DFT results

AlGa2Ti6 (space group P63/mmc, #194)
functional: r2SCAN
max. atomic moment: 1.27 μ_B
magnetization: 0.00 T
spin polarization ratio at the Fermi energy (absolute value): 0.0 %
magnetic energy difference ΔE = E_other − EFM (lowest-energy other order): -7 meV per magnetic atom

CoNi3O4 (space group Pm-3m, #221)
functional: r2SCAN
ΔEf: -1.14 eV atom⁻¹

BeO3Si (space group C2221, #20)
functional: r2SCAN0
ΔEf: -2.93 eV atom⁻¹

AlGe2LiP4 (space group I-4, #82)
functional: HSE06
calculated minimum direct band gap: 2.04 eV